Simulation summary

HSE06 ΔSCF on r2SCAN geometries predicts that an O atom (neighbours Ga at 1.81 Å (which has 4 O), In at 2.11 Å (6 O), In at 2.34 Å (5 O); 3.36 Å from the defect) at an O vacancy (charge +2; the missing O was bonded to 1 Ga and 2 Zn; nearest metals Zn at 2.3 Å, Ga at 2.3 Å, Ga at 3.0 Å, Zn at 3.2 Å and Ga at 3.8 Å) in low-density non-crystalline InGaZnO$_{4}$ (mass density 5.53 g/cm³) (remark: not checked against measurements; a learned potential made the glass; includes a lasting rearrangement of the glass; without the cell's charged background, about 0.2 eV higher per unit of positive charge) has a core-level O 1s binding-energy shift (relative to its element's mean in the defect-free film) of -0.17 eV.